DFT results

| Compound | Case | Method | ⁶⁹Ga nuclear quadrupole coupling eQV_zz/h [MHz] | Voronoi spin population of the atom [electrons] |
|---|---|---|---|---|
| hexagonal GaN | gallium-site vacancy paired with fluorine replacing nitrogen, charge 0, spin 1/2, about C1 symmetry, nucleus: Ga with 4 N at 1.94 to 1.95 Å, 4.74 Å from the atom with the most spin | PBEsol on HSE06 geometries | 1.75 | 0.003 |